crystal	space group	system	functional	result	observed
Y7Mg3H8	#123	-	r²SCAN	crystallographic density Dx 3.81 g/cm³; formation energy with respect to competing phases 3 meV/atom; energy of cohesion 3.49 eV/atom; density of states at the Fermi level 0.39 per eV per atom	-
Lu2Cr3O12	#155	-	r2SCAN+U	crystallographic density Dx 3.63 g/cm³	-
Hf3B2N2	#166	-	GGA-PBE	crystallographic density Dx 12.60 g/cm³; formation energy with respect to competing phases 13 meV/atom; energy of cohesion 7.41 eV/atom; density of states at the Fermi level 0.22 per eV per atom	-
ScAl	#63	-	r²SCAN	crystallographic density Dx 3.03 g/cm³; formation energy with respect to competing phases 48 meV/atom; energy of cohesion 4.23 eV/atom; density of states at the Fermi level 0.59 per eV per atom	-
NaAg3Bi2O6	P6322	-	r²SCAN	crystallographic density Dx 7.16 g/cm³; energy of cohesion 3.48 eV/atom	-
V6As	#65	-	GGA-PBEsol	crystallographic density Dx 6.81 g/cm³; density of states at the Fermi level 1.27 per eV per atom	-
MnInAs	P4/nmm	-	r²SCAN	crystallographic density Dx 5.71 g/cm³; energy of cohesion 3.05 eV/atom; density of states at the Fermi level 0.20 per eV per atom	-
Ti2S3	#148	spin polarisation off	r²SCAN	crystallographic density Dx 3.60 g/cm³; energy of cohesion 5.27 eV/atom; density of states at the Fermi level 0.576 per eV per atom	Ti2S3 (hexagonal): density 3.56 g/cm³
MnS2	P-4m2	-	GGA-PBE	crystallographic density Dx 2.73 g/cm³; energy of cohesion 3.61 eV/atom; density of states at the Fermi level 0.44 per eV per atom	MnS2 (hauerite, Pa-3): density 3.481 g/cm³ (301 K, X-ray cell volume)
Li3NiCu5Ge3	P4/nmm	-	r²SCAN	crystallographic density Dx 6.99 g/cm³; formation energy with respect to competing phases 24 meV/atom; energy of cohesion 3.56 eV/atom; density of states at the Fermi level 0.28 per eV per atom	-
ZrFe4P2	#136	-	r²SCAN	crystallographic density Dx 6.96 g/cm³; formation energy with respect to competing phases -23 meV/atom; energy of cohesion 5.06 eV/atom; density of states at the Fermi level 0.55 per eV per atom	-
CsMg3HgBi3	#25	-	r2SCAN+rVV10	crystallographic density Dx 6.52 g/cm³; energy of cohesion 2.20 eV/atom	-
CaB2C2	I4/mcm	no spin	r²SCAN	crystallographic density Dx 2.70 g/cm³; energy of cohesion 6.37 eV/atom	-
U2O2Cl5	#63	-	r²SCAN	crystallographic density Dx 4.64 g/cm³; formation energy with respect to competing phases -16 meV/atom; energy of cohesion 5.16 eV/atom	-
K2Ni2Br3Cl3	#194	-	r2SCAN+rVV10	crystallographic density Dx 3.60 g/cm³; energy of cohesion 3.37 eV/atom	-
GdRh3Se	Pm-3m	-	r²SCAN	crystallographic density Dx 9.36 g/cm³; formation energy with respect to competing phases 622 meV/atom; energy of cohesion 4.82 eV/atom; density of states at the Fermi level 1.04 per eV per atom	-